Calculated properties

With r2SCAN meta-GGA, we obtain for CoIr2Al4 in R-3m a magnitude of the Co spin magnetic moment with spin-orbit coupling of 0.96 Bohr magnetons and a net spin moment with SOC of 0.75 μB per formula unit.

Calculations on Co2Rh9Ir in P4/mmm with r2SCAN meta-GGA yield a magnitude of the Co spin magnetic moment with spin-orbit coupling of 2.23 Bohr magnetons.

With r2SCAN+U, we obtain for LiNp2F8 in C2/m a magnitude of the Np spin magnetic moment with spin-orbit coupling of 2.93 Bohr magnetons.

Calculations on FeIr2 in I4/mmm with r2SCAN meta-GGA yield a magnitude of the Fe spin magnetic moment with spin-orbit coupling of 2.98 Bohr magnetons.

Calculations on PbCrPuO6 in P-31c with r2SCAN meta-GGA yield a magnitude of the Cr spin magnetic moment with spin-orbit coupling of 2.16 Bohr magnetons, a magnitude of the Pu spin magnetic moment with spin-orbit coupling of 1.49 Bohr magnetons and a net spin moment with SOC of 3.91 μB per formula unit.

Calculations on Mn2SnS4 in Cmmm with r2SCAN meta-GGA yield a magnitude of the Mn spin magnetic moment with spin-orbit coupling of 4.32 Bohr magnetons.

With r2SCAN meta-GGA, we obtain for Ba2Pt3NbO12 in C2 a magnitude of the Pt spin magnetic moment with spin-orbit coupling of 0.27 Bohr magnetons and a net spin moment with SOC of 2.60 μB per formula unit.

With r2SCAN meta-GGA, we obtain for MnCuAu4 in C2/m a magnitude of the Mn spin magnetic moment with spin-orbit coupling of 4.20 Bohr magnetons.